TaNbC2 in Pm; r2SCAN meta-GGA; mean bond length at the C site for 5-fold coordination: 2.201 Å